Simulation summary

rev-vdW-DF2 predicts that atomic iodine adsorbed on Si-terminated Mo₃Si(110) (remark: this method missed its lab check on binding energies) has a harmonic Gibbs free energy of adsorption at 10 Pa and 200 °C of -1.58 eV, a harmonic Gibbs free energy of adsorption at 10 Pa and 300 °C of -1.38 eV and a harmonic Gibbs free energy of adsorption at 10 Pa and 400 °C of -1.18 eV.

r²SCAN+rVV10 predicts that ZrCl₄ on unpassivated C54-TiSi₂(001) (molecular adsorption, coverage 0.64 nm⁻²) (remark: partly dissociated, with a bond stretched by over 18%; the thin slab distorts; the surface is metastable, as it has a lower form) has a slab deformation energy of 0.54 eV, an adsorbate distortion energy of 4.00 eV, an interaction energy of the deformed adsorbate and surface of -8.56 eV, a nonlocal vdW term of the adsorption energy of -0.64 eV, a change in zero-point vibrational energy on adsorption of 0.01 eV and a maximum adsorbate vibrational wavenumber (harmonic approximation) of 421 cm-1.

LAK ΔSCF on r²SCAN geometries predicts that an O atom (neighbours Zn at 1.88 Å (which has 4 O), Zn at 1.91 Å (4 O), In at 2.07 Å (5 O); 3.73 Å from the defect) at an O vacancy (charge 0; the missing O was bonded to 3 In; nearest metals In at 2.0 Å, Zn at 2.2 Å, In at 2.4 Å, In at 2.5 Å and In at 2.9 Å) in amorphous indium gallium zinc oxide with an atomic ratio of In:Ga:Zn = 5:1:3 (remark: not checked against measurements; a learned potential made the glass; the structure isn't a minimum in HSE06; it may ionize in a larger cell) has an O 1s XPS binding energy shift vs. the mean over O atoms in the defect-free film of -1.03 eV.

LAK + Boltzmann transport with a constant relaxation time predicts that Cu1 Ge6 La2 (Amm2) (r2SCAN-relaxed structure, b < a < c) (remark: the same calculation in r2SCAN missed its lab check on Hall coefficients for a constant mean free path; so anisotropic that a polycrystal's value can lie far from the mean) has a low-field ordinary Hall constant at 295 K for a field applied along the a direction (positive if hole-like) of 5.16 ×10⁻¹⁰ m³/C, an ordinary Hall coefficient for B ∥ b and ωcτ ≪ 1 at 295 K (RH < 0 for electrons) of 11.2 ×10⁻¹⁰ m³/C, a weak-field ordinary Hall constant at 295 K for a c-axis field (positive if hole-like) of 2.71 ×10⁻¹⁰ m³/C and a 295 K ordinary Hall coeff. (low field, avg. over directions, − for electrons, + for holes) of 6.34 ×10⁻¹⁰ m³/C.

HSE06 on r²SCAN geometries gives a Zn atom (bonded to 3 O; to 4 O without the defect; 1.87 Å from the defect) at an O vacancy (charge 0; the missing O was bonded to 1 Ga and 2 Zn; nearest metals Ga at 1.5 Å, Zn at 1.7 Å, Zn at 1.9 Å, Ga at 2.7 Å and Ga at 2.7 Å) in amorphous InGaZnO4 (cooled at 270 K/ps) (remark: such values missed their lab check; a learned potential made the glass; includes a lasting rearrangement of the glass) a QCC C_Q for Zn-67 of 27.7 MHz.

ωB97M-V without VV10//ωB97X-D3(BJ) predicts that gaseous MnCl(CO)4 (name: tetracarbonylchloromanganese) has a μ of 2.59 D.

ωB97M-V//ωB97X-D3(BJ) gives the gas-phase dissociation IrMeCl2⁺ → IrCl2 + CH3⁺ (remark: not checked against measurements; a ground state's spin is unsure) an energy of dissociation at 0 K of 2.59 eV.

r²SCAN ΔSCF on r²SCAN+rVV10 geometries predicts that a surface Mo atom (bonded to 10 Mo, and to Mg of the adsorbate; 0.1 Å below the adsorbate-free surface's top heavy atom; one of 2 alike) beside intact adsorbed MgCp2 on pristine molybdenum (110) substrate (coverage 0.89 × 10¹⁴ cm⁻²) (remark: its lab check passed, but had no case like this; partly dissociated, with a bond stretched by over 18%) has an EB(Mo 3d5/2) (EF = 0, calibrated to one experimental line) of 227.45 eV, a Mo 3d5/2 BE shift from the substrate signal of -0.44 eV, a Mo 3d5/2 BE shift from the substrate line (initial-state part only) of -0.35 eV and a ΔBE_final(Mo 3d5/2) vs. substrate peak of -0.09 eV.

PBE0-D3(BJ)/SMD//B3LYP-D4 predicts that the aqueous oxidation of the Si-Si bond of SiH3-SiH3 (a cluster model of silicon) by H2O2 (1 M etchant, +3 explicit H2O, multi-step oxidation) (remark: this method missed its lab check) has an activation free energy at 25 °C (largest rise from the reactants or any earlier minimum) of 122.2 kJ mol⁻¹ and a log10 of the Eyring rate constant per bond (s⁻¹) at 25 °C and 1 M etchant of -8.6.

HISS gives a Si dangling bond (backed by two Si and one O) with added F near the interface of HfO2/nitrided SiO2 on Si(001) (0.4 Å deep in Si, interface 4, bottom Si(001)/SiO₂ interface) (remark: one site in one model; the site was built around H, so may be tight; a lower structure may be missing; not checked against measurements) a binding energy with respect to atomic F (positive = exothermic binding), q = 0 → 0 of 6.31 eV, an energy gained on binding a free fluorine atom when the Fermi level lies at the valence band maximum of silicon of 5.97 eV, an Eb vs. free F atom (EF at Si midgap, positive if bound) of 6.31 eV and a binding energy referenced to a single F atom in vacuum (n-type limit with EF at the Si CBM, positive for exothermic binding) of 6.31 eV.

ωB97M-V//r²SCAN+rVV10 gives the reaction O-H* + benzaldehyde → O-(benzaldehyde·H)* on methylated amorphous SiO2 (a model of SiOCH), with 2.8 Si-CH3 and 1.4 OH per nm² (1.45 nm² cell) (remark: r2SCAN+rVV10 missed its lab check on barriers; a lower, reacted state exists; one patch of a glass that a learned potential made; the slab may have a lower form) a barrier height measured from the adsorbed state of 1.74 eV.

r²SCAN+rVV10 gives perovskite NaTaO3 ((001) film at -1% biaxial strain, space group Pnma) (remark: not checked against measurements) a mean bond distance around Na of 2.489 Å, a shortest Na–ligand distance of 2.346 Å, a Na effective coordination number of 7.5, a largest Na displacement magnitude u_max from ideal positions of 0.16 Å, a mean bond distance around Ta of 1.974 Å and a shortest Ta–ligand distance of 1.969 Å.

r²SCAN+rVV10 predicts that SiCl2 adsorbed on Si(100)-(2×1), with one OH and one H on each dimer, and every OH on the same side of the row (coverage 0.85 per nm², intact) (remark: at best metastable, as a reacted form is lower in r2SCAN+rVV10) has a Bader net charge on the adsorbed molecule or its fragments of 0.03 e and a vacuum energy level shift on adsorption of 0.58 eV.

r²SCAN-D4//ωB97X-D3(BJ) gives the gas-phase ion-pair formation e⁻ + ZnMe(OEt) → Zn(OEt)⁻ + CH3⁺ + e⁻ (remark: not checked against measurements) a thermochemical threshold Eth(0 K) of 11.54 eV.

DFT-r2SCAN predicts that the Σ5 (310)[001] symmetric tilt coincidence-site-lattice boundary in CsCl-type NiAl with W occupying the Ni site (solute at the most compressed Ni site of the GB, 1 atom per 0.78 nm²) (remark: not checked against measurements) has an E_seg relative to a substitutional site in bulk NiAl (negative if bound) of -0.20 eV.

DFT-PBEsol predicts that randomly placed Si atoms on Ir sites in IrSi (Pnma) (12.0 per 100 lattice sites, or 24% of the Ir sites) (remark: part may come from the host's own distortion; a cell changed shape, which a film might not allow) has a root mean square deviation (RMSD) of atomic positions from the lattice sites of 0.30 Å and a largest principal strain against the perfect crystal at equal volume (in any cell, uncertain by up to 2 points) of 12.0 %.

LDA on r²SCAN+rVV10 geometries gives a free-standing (010) slab of monoclinic (P21/c) ZrO₂ with 6 cation layers (relaxed in-plane lattice parameters, as-cut surface areas, clean surfaces) (remark: not checked against measurements) a γ_surf (mean of both faces) of 1.49 J/m², an excess energy over the monoclinic bulk crystal (space group P21/c) of 415.0 meV per cation and a magnitude of the vacuum-level offset between the two faces of 0.00 eV.

r²SCAN + Landauer transport gives the (113)[1-10] symmetric tilt grain boundary in C11b WSi2 (remark: this method missed its lab check on pure metals' clean boundaries; sensitive to the cell, as the crystal has few channels; may not be converged) a specific resistance (resistance × area) of 23.3 fΩ m², a mean reflection coefficient for electrons of 78.0 % and an area-normalised Landauer conductance, G/A of 0.03349 ×10¹⁵ S/m².

r²SCAN-D4/SMD//B3LYP-D4 with no outer waters predicts that the formation of [Co(C₃H₄N₂)₂(H₂O)₄]²⁺ from [Co(C₃H₄N₂)(H₂O)₅]²⁺ and C₃H₄N₂ in aqueous solution with release of H₂O (ligand, in any protonation state: imidazole) (remark: the same calculation in ωB97M-V/SMD missed its lab check; the method's mean absolute error on like measurements is 8.8 log units) has a log K for binding at 25 °C of 3.7.

PBEsol (partly with r²SCAN force constants) + T-matrix and Boltzmann transport predicts that In-site Cd (Cd_In) in ZB indium phosphide (q = -1, defect density 1×10²⁰ cm⁻³, without phonon-carrier scattering) (remark: the same calculation in r2SCAN missed its lab check on dopants that give free carriers) has a phonon thermal conductivity at 300 K with the defect's mass mismatch but unchanged force constants of 51.0 W/(m·K).

HSE06+rVV10 on r²SCAN+rVV10 geometries predicts that one Ag atom on free-standing monolayer 1H-MoS2 with one Mo vacancy (remark: not checked against measurements; leaving the opening costs more) has a barrier to cross the sheet from its landing position of 0.02 eV.

DFT-r2SCAN predicts that Si-site Au (Au_Si) in 4H-silicon carbide (lattice site of multiplicity 2 and Wyckoff letter b, bonded to 4 C, bond lengths averaging 1.89 Å) (remark: the spin is unsure) has an unpaired electron count at charge +2 of 1, an unpaired electron count at charge +1 of 2, an unpaired electron count at charge 0 of 3, an unpaired electron count at charge -1 of 2, an unpaired electron count at charge -2 of 1 and an unpaired electron count at charge -3 of 0.0.

DFT-r2SCAN predicts that Ag in an interstitial position (Agᵢ) in alpha-silicon nitride (remark: the spin is unsure; a lower state may be missing) has an unpaired electron count at charge +1 of 0.0, an unpaired electron count at charge 0 of 1, an unpaired electron count at charge -1 of 0.0, an unpaired electron count at charge -3 of 0.0 and an unpaired electron count at charge -4 of 1.

r²SCAN+rVV10//rev-vdW-DF2 gives the reaction 1/2 [RhCl(PF3)2]2(g) + 4/3 AlH3(N(CH3)3)(g) → RhAl(s) + 1/3 AlCl3(g) + 4/3 N(CH3)3(g) + 2 PF3(g) + 2 H2(g) (remark: this method missed its lab check, putting depositions too far uphill) a ΔE_elec of reaction of -1.68 eV, a reaction free energy at 200 °C with each gas at 1 bar of -4.42 eV, a reaction free energy at 300 °C with each gas at 1 bar of -4.94 eV and a reaction free energy at 400 °C with each gas at 1 bar of -5.46 eV.

transition-state theory on optB88-vdW//r²SCAN+rVV10 gives the reaction Hf(NMe2)4 → C8H23HfN4* + H* (by C-H scission; Hf(NMe2)4 = tetrakis(dimethylamido)hafnium) at a full inhibitor layer of acetic acid (bound by AcOH → C2H3O2* + ½ H2; 6.7 per nm²), less one molecule per cell, on clean (111) surface of copper (lateral cell area 1.48 nm², under 10 Pa of gas) (remark: not checked against measurements; with estimated vibrations) an Arrhenius activation energy at 250 °C, relative to the adsorbed state of 1.14 eV, a base-10 logarithm of the unimolecular rate constant from the adsorbed state in s⁻¹ at 250 °C of -1.0 and a decadic logarithm of the reaction probability per incident molecule at 250 °C of -11.8.

r²SCAN+rVV10 predicts that an isolated Ti atom on unsupported graphene with a divacancy whose rim has 4 C sites occupied by N (remark: not checked against measurements; leaving the opening costs more) has a barrier to cross the sheet from its landing position of 0.35 eV.

unimolecular rate theory on ωB97M-V//PBE0-D3(BJ) predicts that gaseous Al(Me-amd)(CH3)2 (10 Pa in 100 Pa of N2, Me-amd: N,N'-dimethylacetamidinate) (remark: this method missed its lab check on main-group rates) has a log10 of the upper limit to the total single-step unimolecular decomposition rate in s⁻¹ at 100 °C of -22.1, a log10 of the upper limit to the total single-step unimolecular decomposition rate in s⁻¹ at 200 °C of -14.4, a log10 of the upper limit to the total single-step unimolecular decomposition rate in s⁻¹ at 300 °C of -9.0, a log10 of the upper limit to the total single-step unimolecular decomposition rate in s⁻¹ at 400 °C of -4.8 and a T at which k_uni,max = 0.01 s⁻¹ (upper bound, all one-step unimolecular decomposition channels) of 490 °C.

PBEsol + Boltzmann transport with a constant relaxation time predicts that Al1 N1 Zr3 (Cmcm) (r2SCAN cell and atomic positions, with b > c > a) (remark: the same calculation in r2SCAN missed its lab check on Hall coefficients for a constant mean free path; so anisotropic that a polycrystal's value can lie far from the mean) has a low-field ordinary Hall constant at 295 K for a field applied along the a direction (positive if hole-like) of 7.27 ×10⁻¹⁰ m³/C, an ordinary Hall coefficient for B ∥ b and ωcτ ≪ 1 at 295 K (RH < 0 for electrons) of 0.597 ×10⁻¹⁰ m³/C, a weak-field ordinary Hall constant at 295 K for a c-axis field (positive if hole-like) of -3.61 ×10⁻¹⁰ m³/C and a 295 K ordinary Hall coeff. (low field, avg. over directions, − for electrons, + for holes) of 1.42 ×10⁻¹⁰ m³/C.

ωB97X-D3(BJ) predicts that the reactant complex of the gas-phase protolysis PtCl2(CO)2 + HN(CH3)2 → Pt(N(CH3)2)Cl(CO)2 + HCl (singlet) has a H-Cl internuclear distance for the bond formed in going from reactants to products of 2.98 Å and a bond order (Mayer) of the H–Cl bond formed on going from reactants to products of 0.00.

LAK on r²SCAN geometries gives an In atom (bonded to 5 O at 2.03 to 2.36 Å) in amorphous indium gallium zinc oxide with an atomic ratio of In:Ga:Zn = 3:2:1 (quenched sample no. 1, free of defects) (remark: such values missed their lab check, which had only other elements; a learned potential made the glass) a C_Q (e²qQ/h) of ¹¹⁵In of -380 MHz.

PBEsol ΔSCF on r²SCAN+rVV10 geometries gives a Ga atom (bonded to 3 Cl, and to Ir of the surface) of intact adsorbed GaCl3 on pristine iridium (111) substrate (coverage 0.98 × 10¹⁴ cm⁻²) (remark: its lab check passed, but had no case like this; its calibration, in a metal, may not carry over; at best metastable, as a reacted form is lower) an EB(Ga 2p3/2) (EF = 0, calibrated to one experimental line) of 1116.68 eV.

rev-vdW-DF2 gives Mo_Hf point defect in suspended monolayer 1T-HfSe₂ (remark: a shallow level, mostly set by the cell's size; depends on the cell's size; such values missed their lab check) a transition level ε(-/0) measured from the VBM of 0.16 eV, a transition level ε(-/0) measured down from the CBM of 0.40 eV and a vacuum-aligned ε(0/-1) of -5.53 eV.